{"compound": "ordered Zr0.5Ti0.5Te3", "space_group": "Pm", "method": "HSE06 hybrid DFT", "remark": "doubtful: it includes the strain energy of another functional's geometry", "ΔH_f [eV per atom]": -0.68}
{"compound": "AgAlO2", "space_group": "P3m1", "method": "r2SCAN+D3(BJ)", "ΔH_f [eV per atom]": -2.15}
{"compound": "CInTiV", "space_group": "P-6m2", "method": "r2SCAN+SOC", "ΔH_f [eV per atom]": -0.64}
{"compound": "Ca3LaPd2Zn4", "space_group": "C2", "method": "SG4", "ΔH_f [eV per atom]": -0.42}
{"compound": "Ag2S2SeSiTeZn", "space_group": "Cm", "method": "r2SCAN meta-GGA", "ΔH_f [eV per atom]": -0.43}
{"compound": "Ca3CdO4", "space_group": "Pm-3m", "method": "DFT-LDA", "remark": "doubtful: it includes the strain energy of another functional's geometry", "ΔH_f [eV per atom]": -2.81}
{"compound": "N6Ta3TiZr2", "space_group": "R32", "method": "BLYP", "ΔH_f [eV per atom]": -1.52}
{"compound": "LaPd4Zn", "space_group": "Cmmm", "method": "PET-OMat-S (machine-learned potential)", "ΔH_f [eV per atom]": -0.73}
{"compound": "F2INbO4", "space_group": "P1", "method": "SevenNet-0+D3(BJ) (machine-learned potential)", "ΔH_f [eV per atom]": -1.76}
{"compound": "NbW4", "space_group": "I4/m", "method": "RPA@r2SCAN", "ΔH_f [eV per atom]": -0.03}
{"compound": "GaSrY", "space_group": "P4/nmm", "method": "AM05", "ΔH_f [eV per atom]": -0.33}
{"compound": "IrPdSi2", "space_group": "Pmn21", "method": "mBEEF", "remark": "doubtful: it includes the strain energy of another functional's geometry", "ΔH_f [eV per atom]": -0.64}
{"compound": "ordered Ga0.75Al0.25N", "space_group": "Pm", "method": "r2SCAN meta-GGA", "ΔH_f [eV per atom]": -0.90}
{"compound": "Ir2VW", "space_group": "P4/mmm", "method": "DFT (PBEsol)", "ΔH_f [eV per atom]": -0.39}
{"compound": "PtRhYZn", "space_group": "F-43m", "method": "OFR2", "ΔH_f [eV per atom]": -0.71}
{"compound": "Fe2Pd3Zn", "space_group": "P4/mmm", "method": "r2SCAN meta-GGA", "ΔH_f [eV per atom]": -0.27}
{"compound": "TaNbAsP", "space_group": "Cm", "method": "BEEF-vdW", "ΔH_f [eV per atom]": -0.75}
{"compound": "BeCdSSe", "space_group": "P3m1", "method": "PET-MAD-S 1.6 (machine-learned potential)", "ΔH_f [eV per atom]": -0.84}
{"compound": "PRb3", "space_group": "P6/mmm", "method": "DFT-LDA", "ΔH_f [eV per atom]": -0.16}
{"compound": "GeSi5Ta2Ti", "space_group": "C2", "method": "rVV10", "remark": "doubtful: it includes the strain energy of another functional's geometry", "ΔH_f [eV per atom]": -0.32}
{"compound": "As4Ba2In2Sr", "space_group": "C2/m", "method": "r2SCAN meta-GGA", "ΔH_f [eV per atom]": -1.06}
{"compound": "Al4Ti5Zn", "space_group": "P4/mmm", "method": "r2SCAN+rVV10", "remark": "doubtful: it includes the strain energy of another functional's geometry", "ΔH_f [eV per atom]": -0.41}
{"compound": "AgSc2Zn", "space_group": "Cmcm", "method": "N12", "ΔH_f [eV per atom]": -0.24}
{"compound": "AlAuSeTe", "space_group": "I2_12_12_1", "method": "r2SCAN+D4", "remark": "doubtful: it includes the strain energy of another functional's geometry", "ΔH_f [eV per atom]": -0.42}
{"compound": "MgPt2", "space_group": "P-62m", "method": "PET-OMAD-S (machine-learned potential)", "ΔH_f [eV per atom]": -0.55}
{"compound": "PtS3Se3Sn2", "space_group": "P1", "method": "DFT (PBEsol)", "remark": "doubtful: it includes the strain energy of another functional's geometry", "ΔH_f [eV per atom]": -0.43}
{"compound": "HgS4Sn2Zn", "space_group": "C2/m", "method": "SevenNet-l3i5 (machine-learned potential)", "ΔH_f [eV per atom]": -0.33}
{"compound": "CuGaMgPt", "space_group": "F-43m", "method": "revTPSS", "ΔH_f [eV per atom]": -0.47}
{"compound": "Na2AgTlBr5Cl", "space_group": "P1", "method": "DFT-LDA", "ΔH_f [eV per atom]": -1.20}
{"compound": "Ag2ZnGeS4", "space_group": "I-42m", "method": "DFT-LDA", "ΔH_f [eV per atom]": -0.43, "experimental value": "Ag2ZnGeS4 (phase not stated): formation enthalpy = -449.2 kJ/mol (298 K)"}
{"compound": "Sr2CuS3", "space_group": "Immm", "method": "r2SCAN meta-GGA", "ΔH_f [eV per atom]": -1.68}
{"compound": "Al2SnTe", "space_group": "I-42d", "method": "DFT-LDA", "remark": "doubtful: it includes the strain energy of another functional's geometry", "ΔH_f [eV per atom]": -0.07}